DFT results

compound, space group, case, method, remark, formation enthalpy [eV/atom], experimental value
KCoGaF6, "Imma, No. 74", -, PBE+U, -, -2.81, -
As4OSe4Te, "Cm, No. 8", -, r2SCAN+rVV10, doubtful: it includes the strain energy of another functional's geometry, -0.16, -
ordered Ga0.75Al0.25P0.75Sb0.25, "Pmm2, No. 25", -, LDA, -, -0.31, -
InAg4Cd2Sn, R-3m, -, PET-OMAD-S (machine-learned potential), -, 0.00, -
Ag12Sn3Sb, Pmm2, -, r²SCAN, -, 0.02, -
ScTiCo4, F-43m, -, GGA-PBE, doubtful: it includes the strain energy of another functional's geometry, -0.28, -
VZrS2Se2, "P3m1, No. 156", -, PBE+D3(BJ), -, -1.10, -
Cd2BiI, -, sheet, GGA-PBE, -, -0.18, -
zirconium(IV) oxide, "Pca21, No. 29", -, LDA, doubtful: it includes the strain energy of another functional's geometry, -3.84, "ZrO2 (monoclinic, P21/c): formation enthalpy -1101 kJ/mol"
TaWMoP3, "P-6, No. 174", -, r²SCAN, doubtful: it includes the strain energy of another functional's geometry, -0.72, -
CrTiCN, "R3m, No. 160", -, GGA-PBEsol, not the ground state, -0.84, -
Sb3Se2S, P-3m1, -, LDA, -, -0.13, -
La2ScAlO6, P4/mmm, -, rev-vdW-DF2, doubtful: it includes the strain energy of another functional's geometry, -3.58, -
SnMoSe3Te, P3m1, -, r2SCAN+rVV10, -, -0.30, -
BaYbPI, R3m, -, GGA-PBE, -, -1.46, -
Sb2Sr2CaCu2O8, "I4/mmm, No. 139", -, LDA, -, -2.08, -